## an isolated pair of neutral Sc and Hg atoms, lowest electronic state found, head-on collision, by centre-of-mass energy
scalar-relativistic LDA results
remark: not checked against measurements
distance of closest approach (at 1 eV): 2.161 Å
distance of closest approach (at 3 eV): 1.969 Å
distance of closest approach (at 10 eV): 1.696 Å
distance of closest approach (at 30 eV): 1.419 Å
distance of closest approach (at 100 eV): 1.120 Å
distance of closest approach (at 300 eV): 0.873 Å

## elementary step SiBrCl₃* + * → SiBrCl₂* + Cl* on NbSi₂(101̄2) with Si termination
r2SCAN+rVV10//rev-vdW-DF2 results
remark: not checked against measurements
reaction energy (each species adsorbed separately): -1.24 eV

## atomic H adsorbed on Rh(111) precovered with 11.9 O per nm², 1.01 nm² cell
RPBE//rev-vdW-DF2 results
remark: the same calculation in rev-vdW-DF2 missed its lab check on clean surfaces
formation energy (against H2(g)): -0.04 eV
change in adsorption energy from the clean surface (positive if weaker): 0.33 eV

## Ni3Sn in P63/mmc, r2SCAN structure
LAK results
mean Fermi velocity: 4.17 ×10⁵ m/s

## wurtzite-type GaN with zinc substituted on 8.33% and silicon on 8.33% of the cation sites, (0001) film at 0% biaxial strain, one quasi-random Ga40Zn4Si4N48 cell, single domain
r2SCAN results
remark: not checked against measurements
piezoelectric constant e33: 0.67 C/m²
piezoelectric constant e31: -0.41 C/m²
piezoelectric constant e15: -0.27 C/m²
piezoelectric constant e31,f of a clamped film: -0.58 C/m²

## α-cristobalite SiO2(101) with 4.9 single silanols per nm², reaction O-H* + AlMe2Cl → O-AlMeCl* + CH4 (first ligand exchange), 1.63 nm² cell
r2SCAN+rVV10 results
remark: this method missed its lab check on barriers
activation barrier (from the adsorbed state): 0.67 eV
transition-state energy (relative to the separated reactants): -0.78 eV
reverse barrier (from the adsorbed products): 2.23 eV

## 4-atom Ru cluster on the hydroxylated α-Al₂O₃(0001) surface (bridging OH density 15.3 nm⁻²), lowest form found, unreacted with the surface
r2SCAN+rVV10 results
remark: this method missed its lab check
energy per atom relative to the bulk metal: 3.54 eV
binding energy per atom against free atoms (positive if bound): 3.13 eV
energy to split into adsorbed clusters of 2 and 2 atoms: 3.32 eV

## amorphous HfO2 with 6.7 OH per nm², reaction O-H* + Ru(EtCp)2 → O-Ru(EtCp)* + EtCpH (Ru(EtCp)2 = bis(ethylcyclopentadienyl)ruthenium) at a full inhibitor layer of ethanol (bound by EtOH + OH* → C2H5O* + H2O; 5.9 per nm²), 1.19 nm² cell, gas at 10 Pa
transition-state theory on r2SCAN+rVV10 results
remark: not checked against measurements; from a constrained structure, not a true saddle; one patch of a glass that a learned potential made; with estimated vibrations
log10 of the prefactor of the reaction from the adsorbed state in s⁻¹ (250 °C): 12.5
log10 of the rate constant of the reaction from the adsorbed state in s⁻¹ (250 °C): -52.8

## free-standing (1̄11) slab of monoclinic (P21/c) Hf₀.₅Zr₀.₅O₂ with 6 cation layers, Hf and Zr in alternate planes, bare, doped with 2 N for O and 1 O vacancy per 44 Å² cell, dopants in the second cation layer
r2SCAN+rVV10 results
remark: not checked against measurements; includes a move of the O vacancy to the surface; the k-mesh can miss a band edge
ionisation energy (face near the dopants): 6.25 eV
ionisation energy (far face): 6.82 eV
electron affinity (face near the dopants): 2.34 eV
electron affinity (far face): 2.91 eV
theoretical band gap (counting any surface states): 3.91 eV

## a-MgSiO₃, reaction Si-O + H2O → Si-OH + H-O of one molecule with one Si-O bond, at one 1.6 Å bond picked for a low transition state, with the attacked Si bonded to 4 O, and the leaving O to 1 Si and 3 Mg at angles of 116°, 118° and 139° to the bond, with the molecule beside it, before it reacts
r2SCAN+rVV10 results
remark: a learned potential made the glass; other bonds change too
Bader charge of the attacked Si: 3.22 e
Bader charge of the leaving O: -1.64 e
Bader charge of the molecule's O: -1.37 e
Bader charge of the transferred H: 0.66 e

## gas-phase ion-pair formation e⁻ + Ga(NMe3) → Ga⁻ + NMe3⁺ + e⁻
r2SCAN-D4//ωB97X-D3(BJ) results
remark: not checked against measurements; an atom's spin-orbit lowering may be too small
thermochemical threshold energy at 0 K: 7.63 eV

## the reaction Mo(PhEt)* + O* → Mo* + cyclo[C(CH2CH3)CHCH(O)CHCHCH]* on Mo(111), PhEt: ethylbenzene
r2SCAN+rVV10//rev-vdW-DF2 results
remark: this method puts whole depositions too far uphill
reaction energy (each species adsorbed separately): 1.67 eV